First-principles data

MACE-MPA-0 (machine-learned potential) gives ordered Hf0.8Zr0.2Co [P4/mmm] a Voigt–Reuss–Hill shear modulus of 45.98 GPa, an isotropic Young's modulus in the Voigt–Reuss–Hill (VRH) scheme of 124.2 GPa, an elastic stiffness c11 of 206.2 GPa, an elastic stiffness c12 of 107.8 GPa, an elastic stiffness c13 of 107.7 GPa and an elastic stiffness c33 of 193.6 GPa. PBEsol gives lithium thiogallate [Cm] a Voigt–Reuss–Hill shear modulus of 13.99 GPa, an isotropic Young's modulus in the Voigt–Reuss–Hill (VRH) scheme of 39.02 GPa, an isotropic Poisson ratio (VRH) of 0.394, a polycrystalline longitudinal sound velocity of 4.948 km/s, a transverse elastic wave velocity in the polycrystal of 2.067 km/s and an elastic Debye temperature θD of 266.4 K. MACE-MPA-0 (machine-learned potential) gives CrGeO4 [I41md] a Voigt–Reuss–Hill shear modulus of 100.6 GPa, an isotropic Young's modulus in the Voigt–Reuss–Hill (VRH) scheme of 256.0 GPa, an elastic stiffness c11 of 371.4 GPa, an elastic stiffness c12 of 31.08 GPa, an elastic stiffness c13 of 124.4 GPa and an elastic stiffness c33 of 408.3 GPa. CHGNet 0.3.0 (machine-learned potential) predicts that WSi3O8 [C222] has a Voigt–Reuss–Hill shear modulus of 77.58 GPa, an isotropic Young's modulus in the Voigt–Reuss–Hill (VRH) scheme of 204.7 GPa, a maximum phonon frequency at Γ (simulation cell) of 917.1 cm⁻¹, an isotropic Poisson ratio (VRH) of 0.319, a polycrystalline longitudinal sound velocity of 7.296 km/s and a transverse elastic wave velocity in the polycrystal of 3.759 km/s. PET-MAD-S 1.6 (machine-learned potential) predicts that Ba2Pd6GaAs [R-3m] has a Voigt–Reuss–Hill shear modulus of 21.79 GPa, an isotropic Young's modulus in the Voigt–Reuss–Hill (VRH) scheme of 60.54 GPa, an elastic stiffness c11 of 137.2 GPa, an elastic stiffness c12 of 72.82 GPa, an elastic stiffness c13 of 72.20 GPa and an elastic stiffness c33 of 115.1 GPa. PET-OMAD-S (machine-learned potential) predicts that Ta7W [P-4m2] has a Voigt–Reuss–Hill shear modulus of 65.89 GPa, an isotropic Young's modulus in the Voigt–Reuss–Hill (VRH) scheme of 177.7 GPa, a maximum phonon frequency at Γ (simulation cell) of 220.8 cm⁻¹, a ΔH_mix from the Pm-3n end members W and Ta of -2.769 meV per atom, an isotropic Poisson ratio (VRH) of 0.348 and a polycrystalline longitudinal sound velocity of 4.081 km/s. PET-OMat-S (machine-learned potential) predicts that Ni2PtCo2 [I4/mmm] has a Voigt–Reuss–Hill shear modulus of 92.07 GPa, an isotropic Young's modulus in the Voigt–Reuss–Hill (VRH) scheme of 240.6 GPa, an elastic stiffness c11 of 367.8 GPa, an elastic stiffness c12 of 106.1 GPa, an elastic stiffness c13 of 165.8 GPa and an elastic stiffness c33 of 262.7 GPa. MACE-MPA-0 (machine-learned potential) gives TiScGe4 [Amm2] a Voigt–Reuss–Hill shear modulus of 70.47 GPa, an isotropic Young's modulus in the Voigt–Reuss–Hill (VRH) scheme of 166.7 GPa, an isotropic Poisson ratio (VRH) of 0.183, a polycrystalline longitudinal sound velocity of 5.434 km/s, a transverse elastic wave velocity in the polycrystal of 3.385 km/s and an elastic Debye temperature θD of 429.8 K. r2SCAN predicts that Ga5N2PAs2 [R3m] has a Voigt–Reuss–Hill shear modulus of 48.52 GPa, an isotropic Young's modulus in the Voigt–Reuss–Hill (VRH) scheme of 124.7 GPa, an elastic stiffness c11 of 154.0 GPa, an elastic stiffness c12 of 71.20 GPa, an elastic stiffness c13 of 52.19 GPa and an elastic stiffness c33 of 215.1 GPa. PBEsol gives SnIn2CdAs4 [I-42m] a Voigt–Reuss–Hill shear modulus of 25.16 GPa, an isotropic Young's modulus in the Voigt–Reuss–Hill (VRH) scheme of 65.54 GPa, an elastic stiffness c11 of 76.96 GPa, an elastic stiffness c12 of 44.50 GPa, an elastic stiffness c13 of 44.48 GPa and an elastic stiffness c33 of 76.32 GPa. WC gives TlCsO2 [R-3m] a Voigt–Reuss–Hill shear modulus of 30.13 GPa, an isotropic Young's modulus in the Voigt–Reuss–Hill (VRH) scheme of 80.08 GPa, an elastic stiffness c11 of 124.2 GPa, an elastic stiffness c12 of 70.82 GPa and an elastic stiffness c13 of 44.40 GPa. PET-OMat-S (machine-learned potential) gives Ga3CoTi2 [P6_3/mmc] a Voigt–Reuss–Hill shear modulus of 84.03 GPa, an isotropic Young's modulus in the Voigt–Reuss–Hill (VRH) scheme of 207.9 GPa, an elastic stiffness c11 of 220.6 GPa, an elastic stiffness c12 of 72.58 GPa, an elastic stiffness c13 of 87.31 GPa and an elastic stiffness c33 of 255.2 GPa. PET-OMat-S (machine-learned potential) predicts that HfScAl3 [C2] has a Voigt–Reuss–Hill shear modulus of 55.71 GPa, an isotropic Young's modulus in the Voigt–Reuss–Hill (VRH) scheme of 139.3 GPa, a maximum phonon frequency at Γ (simulation cell) of 373.8 cm⁻¹, an isotropic Poisson ratio (VRH) of 0.250, a polycrystalline longitudinal sound velocity of 5.573 km/s and a transverse elastic wave velocity in the polycrystal of 3.216 km/s. PBEsol predicts that MgZn7SSe7 [Cm] has a Voigt–Reuss–Hill shear modulus of 26.83 GPa, an isotropic Young's modulus in the Voigt–Reuss–Hill (VRH) scheme of 70.62 GPa and an isotropic Poisson ratio (VRH) of 0.316. PET-OMat-S (machine-learned potential) predicts that In3Ag7 [C2/m] has a Voigt–Reuss–Hill shear modulus of 15.45 GPa, an isotropic Young's modulus in the Voigt–Reuss–Hill (VRH) scheme of 43.15 GPa, an isotropic Poisson ratio (VRH) of 0.396, a polycrystalline longitudinal sound velocity of 3.089 km/s, a transverse elastic wave velocity in the polycrystal of 1.281 km/s and an elastic Debye temperature θD of 160.6 K. PET-OMAD-S+D3(BJ) (machine-learned potential) gives ScBi2SbTe6 [Pm] a Voigt–Reuss–Hill shear modulus of 26.44 GPa, an isotropic Young's modulus in the Voigt–Reuss–Hill (VRH) scheme of 66.13 GPa and an isotropic Poisson ratio (VRH) of 0.250. PET-OMat-S (machine-learned potential) gives Ga3Co2Ti3 [P-62m] a Voigt–Reuss–Hill shear modulus of 72.29 GPa, an isotropic Young's modulus in the Voigt–Reuss–Hill (VRH) scheme of 182.9 GPa, an elastic stiffness c11 of 225.5 GPa, an elastic stiffness c12 of 91.00 GPa, an elastic stiffness c13 of 90.88 GPa and an elastic stiffness c33 of 179.8 GPa. SevenNet-l3i5+D3(BJ) (machine-learned potential) gives CdZnMg4O6 [Pm] a Voigt–Reuss–Hill shear modulus of 82.62 GPa, an isotropic Young's modulus in the Voigt–Reuss–Hill (VRH) scheme of 211.2 GPa, a maximum phonon frequency at Γ (simulation cell) of 601.7 cm⁻¹, a mixing enthalpy with respect to P2/m Mg2ZnO3 and P2/m Mg2CdO3 of 0.025 meV per atom, an isotropic Poisson ratio (VRH) of 0.278 and a polycrystalline longitudinal sound velocity of 7.300 km/s. PBEsol predicts that InGa5P6 [Pmm2] has a Voigt–Reuss–Hill shear modulus of 48.44 GPa, an isotropic Young's modulus in the Voigt–Reuss–Hill (VRH) scheme of 121.2 GPa, an isotropic Poisson ratio (VRH) of 0.251 and an empirically predicted hardness HV of 7.315 GPa. PBEsol gives ordered NaSe0.75S0.25 [P3m1] a Voigt–Reuss–Hill shear modulus of 13.00 GPa, an isotropic Young's modulus in the Voigt–Reuss–Hill (VRH) scheme of 33.37 GPa, a maximum phonon frequency at Γ (simulation cell) of 338.6 cm⁻¹, a mixing enthalpy with respect to P63/mmc NaSe and P63/mmc NaS of 6.746 meV per atom, an isotropic Poisson ratio (VRH) of 0.283 and a polycrystalline longitudinal sound velocity of 3.702 km/s. SevenNet-l3i5 (machine-learned potential) predicts that Sn4NiIr7 [C2/m] has a Voigt–Reuss–Hill shear modulus of 50.07 GPa, an isotropic Young's modulus in the Voigt–Reuss–Hill (VRH) scheme of 138.5 GPa, a maximum phonon frequency at Γ (simulation cell) of 225.9 cm⁻¹, an isotropic Poisson ratio (VRH) of 0.383, a polycrystalline longitudinal sound velocity of 4.067 km/s and a transverse elastic wave velocity in the polycrystal of 1.772 km/s. PET-OMat-S (machine-learned potential) predicts that Cu2Ta [P6/mmm] has a Voigt–Reuss–Hill shear modulus of 88.61 GPa, an isotropic Young's modulus in the Voigt–Reuss–Hill (VRH) scheme of 226.4 GPa, an elastic stiffness c11 of 311.6 GPa, an elastic stiffness c12 of 122.4 GPa, an elastic stiffness c13 of 60.41 GPa and an elastic stiffness c33 of 417.8 GPa. PET-OMat-S (machine-learned potential) predicts that Cr3V3Ge2 [R32] has a Voigt–Reuss–Hill shear modulus of 106.9 GPa, an isotropic Young's modulus in the Voigt–Reuss–Hill (VRH) scheme of 272.8 GPa, an elastic stiffness c11 of 344.7 GPa, an elastic stiffness c12 of 132.1 GPa, an elastic stiffness c13 of 130.4 GPa and an elastic stiffness c33 of 348.3 GPa. PET-OMat-S (machine-learned potential) predicts that PtNiHf4Si6 [Fmm2] has a Voigt–Reuss–Hill shear modulus of 63.36 GPa, an isotropic Young's modulus in the Voigt–Reuss–Hill (VRH) scheme of 167.6 GPa, a maximum phonon frequency at Γ (simulation cell) of 502.0 cm⁻¹, a mixing enthalpy with respect to Fmmm Hf2NiSi3 and Fmmm Hf2PtSi3 of 1.795 meV per atom, an isotropic Poisson ratio (VRH) of 0.323 and a polycrystalline longitudinal sound velocity of 4.990 km/s.